* SiO2 on a Si(110) substrate, Si dangling bond (backed by three Si, a centre of the Pb family) near the interface, 0.9 Å into the Si from interface 1, total charge 0, reaction: Si• + NH3 → Si-NH2 + H: RPBE (remark: one path at one site in one model; the released atom ends up bonded, not free; an end point may not be fully relaxed; more than one step, with one saddle converged; not checked against measurements) activation energy of the reverse reaction 0.44 eV
* clean C54-TiSi2(001), reaction MoO2Cl2 → MoO2Cl* + Cl* at a full inhibitor layer of acetylacetone (enol) (bound by Hacac → C5H7O2* + H*; 2.6 per nm²), at a gas pressure of 10 Pa, in a 1.57 nm² simulation cell: transition-state theory on optB88-vdW//r2SCAN+rVV10 (remark: not checked against measurements; from a constrained structure, not a true saddle; other bonds change too; the adsorbed precursor is ionized, so this holds only at about one per cell; the inhibitors move aside, over an unknown barrier; the product can fall back, so it assumes a further step that takes 1 s; the slab has a lower form; the top may be a constrained point on the way into the layer; with estimated vibrations) log10 of the net rate per site in s⁻¹ at 250 °C, ignoring competing reactions 1.0, log10 of the net rate per site in s⁻¹ at 400 °C, ignoring competing reactions -2.4, log10 of the net rate per site in s⁻¹ at 550 °C, ignoring competing reactions -4.5
* a-In-Ga-O (cation ratio In:Ga = 1:5), O atom (bonded to 3 Ga; 2.70 Å from the defect) at an O vacancy holding one H (charge -1; as H on metal; the missing O was bonded to 3 Ga; nearest metals Ga at 1.6 Å, In at 1.8 Å, Ga at 2.1 Å, Ga at 3.1 Å and Ga at 3.4 Å): r2SCAN meta-GGA (remark: such values missed their lab check; a learned potential made the glass; metals trap two of the electrons, and in HSE06 such forms are almost never as stable as charge +1) ¹⁷O NMR quadrupolar coupling parameter C_Q 4.56 MHz, η_Q 0.26
* Si4O5N2 on (001)-oriented Si, O atom (bonded to 2 Si at 1.61 to 1.65 Å with an angle of 140°; 3.2 Å from the defect's centre; 0.5 Å into the amorphous Si4O5N2 from the interface) at interstitial H (charge -1; 0.7 Å into the Si from the interface) in a stack: r2SCAN ΔSCF on HSE06 geometries (remark: atoms' shifts narrowly missed their lab check; one small model of the interface) O 1s core-level shift relative to the same atom in the defect-free structure -0.41 eV